## body-centered cubic W (1 1 0) surface, 11.3 Å thin film
r2SCAN results
remark: doubtful: it includes the strain energy of another functional's geometry
surface energy: 3.53 J/m2
expt.: W (Im-3m): mean surface energy 2.9 J/m² (crystal-vapour)

## S1 Se1 Te1 Zn3 [P3m1], (112̄0) face, 6.1 Å slab
PET-OMat-S (machine-learned potential) results
surface energy: 0.26 J/m2

## hexagonal Li$_{3}$Bi (0001) surface [P6$_{3}$/mmc], 17.0 Å thin film
RPBE results
remark: doubtful: it includes the strain energy of another functional's geometry
surface energy: 0.27 J/m2

## orthorhombic TiW$_{2}$ (0 1 0) surface [Cmmm], 13.5 Å thin film
rev-vdW-DF2 results
remark: doubtful: it includes the strain energy of another functional's geometry
surface energy: 2.98 J/m2

## tetragonal AuZr$_{2}$ (0 0 1) surface [I4/mmm], 5.7 Å thin film
LDA (VWN) results
remark: doubtful: it includes the strain energy of another functional's geometry
surface energy: 2.45 J/m2

## chalcopyrite AgGaS2 [I-42d], (110) surface, 14.0 Å film
PBE+D3(BJ) results
remark: doubtful: it includes the strain energy of another functional's geometry
surface energy: 0.65 J/m2

## monoclinic Pt$_{3}$Se$_{2}$Te$_{4}$ (0 1 0) surface [Cm], 6.0 Å thin film
SevenNet-l3i5 (machine-learned potential) results
surface energy: 0.55 J/m2

## tetragonal VRuN (1 0 0) surface [I$\bar{4}$m2], 8.1 Å thin film
r2SCAN results
remark: doubtful: it includes the strain energy of another functional's geometry
surface energy: 1.62 J/m2